Computed values

At the PET-OMat-S (machine-learned potential) level, Ag1 Au1 Ba1 Se4 Sn1 (space group C2, No. 5) shows a volume of 30.1 Å³ per atom.
According to DD-PBE0+SOC, a neutral S vacancy (site 4 of 5) in Hf2Sn3S10 (space group P-3m1) (45-atom cell) has a computed widest band gap in the vicinity of the Fermi level of 1.462 eV and a computed energy gap between occupied and unoccupied states of 1.462 eV.
According to LDA, a neutral Al-on-Sb antisite (site 4 of 4) in In6AlSb7 (space group Imm2) (28-atom cell) has a computed energy gap between occupied and unoccupied states of 0.000 eV.
At the PBEsol level, the neutral aluminum self-interstitial (Al_i) in Al4 Co2 Mn1 (space group R-3m, No. 166) (supercell of 42 atoms) shows a displacement d_max of the most displaced host atom of 0.337 Å.
At the HSE06 level, the (11-20) surface plane of C1 F2 N2 Sr2 (space group P-3m1, No. 164) (10.0 Å thick) shows a nearest-neighbor distance averaged over all atoms of 1.913 Å, a distance between the top and bottom atomic planes of the slab of 8.076 Å and a minimum distance between any two atoms of 1.225 Å.
At the r²SCAN level, Co3 Ge1 Si2 (space group P-3m1, No. 164) (remark: doubtful: the cell and its end members may not have kept one structure) shows a CoSi–CoGe mixing energy (Pm-3m endmembers as reference) of 29.29 meV/atom.
At the PBEsol+SOC level, the (100) surface plane of Ir1 Si3 U1 (space group I4mm, No. 107) (4.1 Å thick) shows an electron work function of 4.54 eV.
According to LDA, the (0001) surface plane of NiSe (nickel selenide) (space group P63/m, No. 176) (3.7 Å thick) has an ionisation energy of 5.17 eV.
At the HISS level, the (001) surface plane of monoclinic germanium dioxide (space group P21/c, No. 14) (7.0 Å thick) shows an electron affinity χ of 4.50 eV.
According to r²SCAN, the (110) surface plane of HgF2 (mercuric fluoride) (space group Fm-3m, No. 225) (15.7 Å thick) has a surface energy of 0.52 J m⁻².
According to LDA, a neutral magnesium vacancy (V_Mg) in C1 Mg1 Ti2 (space group P63/mmc, No. 194) (32-atom cell, μ_i = μ_i(pure element)) (remark: doubtful: it includes the strain energy of another functional's geometry) has a formation enthalpy of 1.81 eV.
According to r²SCAN, the (100) surface plane of Ni6 Sb1 Te2 (space group I4mm, No. 107) (3.8 Å thick) has an average DOS within approximately ±0.2 eV of the Fermi level of 1.234 states/eV per atom.